{"compound": "TiC", "space_group": "Fm-3m", "system": "P_i diffusion, at rest P takes a site of C and pushes that atom out", "method": "PBEsol on rescaled r2SCAN geometries", "remark": "not checked against measurements; the lowest interstitial has a host atom off its site, which may take a high barrier to reach; in the undisturbed crystal it would dissolve less, bind to vacancies more strongly and perhaps move faster; a lower path may have been missed; reaching this path from the most stable site may cost more", "migration energy for three-dimensional diffusion excluding zero-point energy [eV]": 3.71, "energy barrier to diffusion in 3D with zero-point vibrational energy from r2SCAN [eV]": 3.71}
{"compound": "amorphous In-Ga-O with In:Ga = 2:1", "system": "In atom (bonded to 4 O; to 6 O without the defect; 2.73 Å from the defect) at an O vacancy (charge +2; the missing O was bonded to 4 In; nearest metals In at 2.2 Å, In at 2.4 Å, In at 2.6 Å, In at 2.7 Å and In at 3.5 Å)", "method": "LAK on r2SCAN geometries", "remark": "such values missed their lab check, which had only other elements; a learned potential made the glass; the sign means little, as η is near 1", "¹¹⁵In quadrupolar coupling constant C_Q [MHz]": 405}
{"compound": "Zn at the Σ13 (431) symmetric tilt grain boundary about [-111] in fcc Cu", "system": "one solute atom per 0.98 nm²", "method": "r²SCAN", "remark": "not checked against measurements", "surface segregation energy from a substitutional site in bulk Cu, solute at its most stable site on either fracture surface (negative if bound) [eV]": -0.37}
{"compound": "Gd-doped polar orthorhombic HfO2 (Pca2₁) with Gd on 12.5% of cation sites and charge-compensating vacancies on 3.12% of O sites", "system": "(001) film at +2% biaxial strain, one quasi-random Hf28Gd4O62 cell, uniform polarization reversal with oxygen crossing the cation planes, through Pbcm", "method": "r2SCAN+rVV10", "remark": "4f levels left out", "transition-state cell volume normalised by the number of cation sites [Å^3]": 34.29, "calculated E_gap (at the transition state) [eV]": 3.8}
{"compound": "2H-WSe2", "space_group": "P63/mmc", "system": "O on Se's site next to a vacancy of W, 2H polytype, at the measured lattice, charge -2, C1 but nearly Cs symmetry, atom: the defect's O, with 2 W as neighbours", "method": "r²SCAN", "remark": "the ground state's spin is unsure", "W–O–W bond angle [degrees]": 99}
{"compound": "HfSiO4", "space_group": "I4_1/amd", "system": "substitutional vanadium on the Hf site, in its lowest form at each charge", "method": "r²SCAN", "remark": "the supercell may bias an open shell's anisotropy; not checked against measurements", "lowest eigenvalue of the elastic dipole tensor in charge state 0 (positive for lattice expansion) [eV]": -11.8, "intermediate eigenvalue of the elastic dipole tensor in charge state 0 (positive for lattice expansion) [eV]": -9.8, "maximum eigenvalue of the elastic dipole tensor P_ij for q = 0 (positive = expansive) [eV]": -9.8}
{"compound": "N-site-doped GaN (P63mc, [Bi]/([Bi]+[N]) = 2.78%, N_Bi = 1.2×10²¹ cm⁻³)", "system": "periodic array of neutral dopants, at the undoped r2SCAN lattice, no spin-orbit coupling", "method": "HSE06 on r2SCAN geometries", "remark": "not checked against measurements", "calculated centroid of the second-lowest in-gap impurity band, measured from the valence band maximum [eV]": 1.24, "calculated lower edge of the second-lowest in-gap impurity band relative to the valence band maximum [eV]": 1.08, "calculated highest energy of the second in-gap impurity band from the bottom above the top of the valence band [eV]": 1.72, "filling of the second-lowest dopant-induced band in the gap [%]": 100, "fraction of the second-lowest impurity band in the gap localized on Bi [%]": 34, "fraction on the neighbours of Bi of the second-lowest impurity band in the gap [%]": 19}
{"compound": "amorphous In-Ga oxide (In:Ga = 1:2)", "system": "O atom (bonded to 1 In and 3 Ga at 1.88 to 2.53 Å), defect-free, quenched sample 8", "method": "r2SCAN with semicore states", "remark": "such values missed their lab check; a learned potential made the glass", "C_Q(¹⁷O) [MHz]": 3.49}
{"compound": "amorphous In-Zn-O with In:Zn = 1:5", "system": "O atom (bonded to 1 In and 3 Zn; 3.43 Å from the defect) at interstitial H (charge +1; as a hydroxyl; nearest metals Zn at 2.4 Å, Zn at 2.5 Å, Zn at 2.5 Å, Zn at 2.6 Å and Zn at 2.6 Å)", "method": "r²SCAN", "remark": "not checked against measurements; a learned potential made the glass; includes a lasting rearrangement of the glass; without the cell's charged background, about 0.2 eV higher per unit of positive charge; with the core hole its sign may differ", "initial-state O 1s core-level binding energy shift relative to the O average in the defect-free film [eV]": -0.27, "O 1s binding energy shift without final-state effects, relative to the same atom in the absence of the defect [eV]": -0.01}
{"compound": "(10-10) Ti2AlN surface", "space_group": "P6_3/mmc", "system": "MAX-phase structure, 15.5 Å slab, relaxed in the 1×1 cell, a corrugated cut whose sides interlock by 0.86 Å, with Al outermost on both sides, for the Al atom 2.45 Å below the outermost atom", "method": "r²SCAN", "vertical shift from the bulk lattice site (positive towards the vacuum) [Å]": -0.08, "in-plane shift Δr_∥ from the bulk lattice site [Å]": 0.00, "Bader charge [e]": -0.63, "shortest Al-Ti interatomic distance [Å]": 2.793}
{"compound": "RhSi", "space_group": "Pnma", "system": "free-standing 0.93 nm thick (010) film, 6 atomic layers, 300 K, current along [100], by projection on atomic spheres", "method": "r²SCAN", "fraction of the ballistic conductance carried by layer 1 from the top (Rh/Si) [%]": 23.7, "fraction of the ballistic conductance carried by layer 2 from the top (Rh/Si) [%]": 15.1, "fraction of the ballistic conductance carried by layer 3 from the top (Rh/Si) [%]": 11.3}
{"compound": "the reaction Ti(CH3)Cl3* → TiCl3* + CH3* on Si-terminated C54-TiSi2(111) precovered with 17.6 H per nm²", "system": "1.36 nm² cell", "method": "harmonic transition-state theory on r2SCAN+rVV10//rev-vdW-DF2", "remark": "the same calculation in rev-vdW-DF2 missed its lab check on clean surfaces' barriers; the surface itself rearranges; the layer rearranges into a higher form than its reference, and a lower one may exist; it may split as it lands; the layer has a lower arrangement that the search missed; the barrier may be far too high, as the path may not begin at the reactant's lowest pose; the search may have missed a lower arrangement of the layer; may include a further rebuilding of the surface; only an estimate, as no saddle converged; may be too fast, as any rise to the separated fragments isn't counted", "log₁₀ of the forward rate constant k_f (s⁻¹) at 200 °C": 4.5, "log₁₀ of the forward rate constant k_f (s⁻¹) at 300 °C": 6.0, "log₁₀ of the forward rate constant k_f (s⁻¹) at 400 °C": 7.0}
{"compound": "GaAl3P4", "space_group": "P-43m", "system": "Pd at an interstitial site, an ordered alloy", "method": "HSE06", "remark": "a lower state may be missing; less sure for a partly filled d or f shell; a charge may not be stable; this method missed its lab check", "charge-state transition level (+/0) referenced to the VBM [eV]": 0.05, "charge-state transition level (+/0) under the CBM [eV]": 2.26}
{"compound": "amorphous phase of In-Ga-Zn-O with 2:3:1 cation stoichiometry", "system": "Ga atom (bonded to 4 O at 1.83 to 1.88 Å) (the 3rd highest in coupling of 5 such), defect-free, quenched sample 3", "method": "LAK on r2SCAN geometries", "remark": "such values missed their lab check; a learned potential made the glass", "C_Q(⁷¹Ga) [MHz]": 14.1}
{"compound": "pristine TiN(100) surface", "system": "reaction B2H6 → H* + B2H5* (dissociative adsorption), 1.16 nm² cell", "method": "r2SCAN+rVV10", "q_B(reacting Ti, TS) [e]": 1.85, "q_B(reacting B, TS) [e]": 0.98, "q_B(reacting H, TS) [e]": -0.47}
{"compound": "one Br atom on free-standing monolayer h-BN with a six-atom hole (one ring)", "system": "where it lands", "method": "HSE06-D3(BJ) on r2SCAN+rVV10 geometries", "total magnetic moment [μB]": 1, "calculated HOMO–LUMO gap at the Γ point in a periodic sheet of 66 atoms [eV]": 2.08}
{"compound": "hydroxylated m-HfO2(001) slab with 7.6 bridge-bonded OH per nm² of surface", "system": "C atom (in C12H29N3Ta; bonded to N and 3 C) of the adsorbed product of the step O-H* + Ta(NtBu)(NEt2)3 → O-Ta(NtBu)(NEt2)2* + HNEt2, coverage 0.95 per nm²", "method": "PBEsol ΔSCF on r2SCAN+rVV10 geometries", "remark": "its lab check passed, but had no case like this; the product may have lower forms", "binding energy E_b of the carbon 1s level with respect to the vacuum level of the surface without adsorbates (calibrated to one measured line) [eV]": 290.70}
{"compound": "gaseous InCl2(NiPr2)", "system": "name: dichloro(diisopropylamido)indium", "method": "G0W0@ωB97X-D3(BJ)//ωB97X-D3(BJ)", "remark": "not checked against measurements", "binding energy of occupied level 14, counted from the highest, with levels of like energy grouped [eV]": 14.5, "binding energy of occupied level 15, counted from the highest, with levels of like energy grouped [eV]": 15.0, "binding energy of occupied level 16, counted from the highest, with levels of like energy grouped [eV]": 15.4, "binding energy of occupied level 17, counted from the highest, with levels of like energy grouped [eV]": 16.1, "binding energy of occupied level 18, counted from the highest, with levels of like energy grouped [eV]": 16.6, "binding energy of occupied level 19, counted from the highest, with levels of like energy grouped [eV]": 19.0}
{"compound": "CuCl2(001)", "system": "reaction Cu(CH3COO)2* → Cu vacancy + Cu(CH3COO)2(g) at a top Cu atom (originally bonded to 4 Cl), 1.67 nm² cell", "method": "r2SCAN+rVV10", "remark": "not checked against measurements; a lower magnetic state may exist", "E_des of the etch product [eV]": 2.68}
{"compound": "Si vacancy with added 4 H near the interface of HfSiO4 on Si(001)", "system": "3.1 Å into the Si from interface 1, the upper (001) face of Si against HfSiO4", "method": "HSE06", "remark": "one site in one model; includes a wider rearrangement of the stack; the defect moves or rebonds away from this site; not checked against measurements", "passivation energy E_pass vs. molecular H2 (E_F = E_v + E_g/2 of Si, exothermic if negative) [eV]": -1.46}
{"compound": "a single W adatom on Al(111) with Ta in a quarter of its top layer", "method": "r2SCAN+rVV10", "remark": "the adatom is metastable, as it's lower once it enters or rearranges the surface; the added element's arrangement is assumed", "energy change upon incorporation by exchange with a surface atom [eV]": -2.748}
{"compound": "W substituting for Zn, with H added, near the a-Al2O3/a-InGaZn4O7 interface", "system": "2.7 Å into the amorphous InGaZn4O7 from interface 1", "method": "HISS", "remark": "one site in one model; includes a wider rearrangement of the stack; an unsure charge correction; not checked against measurements", "hydrogen binding energy (positive when bound, relative to the free atom) for E_F at the top of the valence band of amorphous InGaZn4O7 [eV]": 5.71, "hydrogen binding energy (positive when bound, relative to the free atom) for a midgap Fermi level in amorphous InGaZn4O7 [eV]": 4.01, "E_b(H) at E_F = E_C of a-InGaZn4O7 (vs. free H atom, E_b > 0 means bound) [eV]": 2.31}
{"compound": "ZrSiO4 (amorphous)", "system": "one triplet O2 molecule", "method": "PBE0-D3(BJ) on r2SCAN+rVV10 geometries", "remark": "not checked against measurements; a learned potential made the glass; the search can miss sites where the gas takes an electron or reacts", "solution energy at the most stable site (relative to the free gas, negative if bound, median of 5 cells) [eV]": 0.18}
{"compound": "2H-AlN", "system": "Cr at an interstitial site, charge +3, 3 unpaired electrons, no free-carrier scattering, 1e20 defects/cm³, 300 K, relaxation-time approximation", "method": "r2SCAN + T-matrix and Boltzmann transport", "remark": "this method missed its lab check on dopants that give free carriers; the defect's scattering is probably a little low; leaves out scattering by the defect's spin or reorientation", "frequency below which phonons contribute 50% of κ_L [THz]": 3.0, "MFP below which phonons contribute 50% of the lattice thermal conductivity [nm]": 690}
{"compound": "ZrN", "space_group": "Fm-3m", "system": "Br_i diffusion, at rest Br takes a site of N and pushes that atom out", "method": "r²SCAN", "remark": "not checked against measurements; the small cell strains the interstitial, raising its energy; the small cell strains the saddle, raising its energy", "migration energy for three-dimensional diffusion excluding zero-point energy [eV]": 2.81, "E_m (3D diffusion, with ZPE) [eV]": 2.80}
{"compound": "(111) face of bare rhodium", "system": "ordered monolayer of the alcohol C18H38O (R-OH → RO* + ½ H2, R = octadecyl), 4.6 molecules per nm², 2 per cell", "method": "rev-vdW-DF2", "remark": "not checked against measurements", "energy change per molecule on reaction of the gas with the uncoated surface (negative if energy is released) [eV]": -1.78, "areal reaction energy ΔE/A (uncoated surface and gas as reference, ΔE < 0 favorable) [eV/nm²]": -8.2, "Φ_bare [eV]": 5.46}
{"compound": "zinc-blende GaAs", "space_group": "F-43m", "system": "Mn migration by the interstitial mechanism, path: the lowest for long-range travel, charge +1", "method": "PBEsol", "migration energy [eV]": 0.33}
{"compound": "reaction Co(tmeda)Cl2* → CoCl2* + tmeda* on Si-terminated CoSi2(111) precovered with 8.1 Cl per nm²", "system": "1.49 nm² cell, tmeda: tetramethylethylenediamine", "method": "harmonic transition-state theory on RPBE//rev-vdW-DF2", "remark": "the surface itself rearranges; only an estimate, as no saddle converged; may be too fast, as any rise to the separated fragments isn't counted", "log₁₀ of the forward rate constant k_f (s⁻¹) at 200 °C": -1.4, "log₁₀ of the forward rate constant k_f (s⁻¹) at 300 °C": 1.6, "log₁₀ of the forward rate constant k_f (s⁻¹) at 400 °C": 3.6, "log₁₀ of the reaction probability per gas-surface collision at 300 °C, without blocking by the layer": -16.3}
{"compound": "gas-phase dissociative electron attachment e⁻ + NbCl5(NMe3) → NbCl5⁻ + NMe3", "method": "PBE0-D3(BJ)//ωB97X-D3(BJ)", "remark": "not checked against measurements", "thermodynamic threshold (T = 0 K) [eV]": -2.27}
{"compound": "non-centrosymmetric orthorhombic HfO2 (Pca2_1) with a cation-site La fraction of 12.5%, a compensating O-site vacancy fraction of 3.12% and the dopants filling neighbouring cation sheets one at a time perpendicular to the a direction", "system": "stress-free, Hf28La4O62 cell, lowest unconstrained path found for polarization reversal in 32 formula units", "method": "HSE06 on r2SCAN+rVV10 geometries", "calculated E_gap (at the transition state) [eV]": 5.5}
{"compound": "elementary step CC(O)CHC(C)O* → CCCHC(C)O* + O* on the Al/Cu-terminated η2-CuAl(001) surface, with cell axes ordered b < c < a", "method": "r2SCAN+rVV10//rev-vdW-DF2", "remark": "the same calculation in rev-vdW-DF2 missed its lab check; the surface itself rearranges", "E_a from the adsorbed reactant [eV]": 1.09}
{"compound": "gas-phase formation of MoClI4 and HCl from MoCl2I3 and HI by protonolysis", "method": "transition-state theory with Eckart tunneling on ωB97M-V//ωB97X-D3(BJ)", "remark": "this method missed its lab check on rates", "log₁₀[k_∞(100 °C)/(cm³ molec⁻¹ s⁻¹)]": -21.2, "log₁₀[k_∞(200 °C)/(cm³ molec⁻¹ s⁻¹)]": -19.7, "log₁₀[k_∞(300 °C)/(cm³ molec⁻¹ s⁻¹)]": -18.8, "log₁₀[k_∞(400 °C)/(cm³ molec⁻¹ s⁻¹)]": -18.0}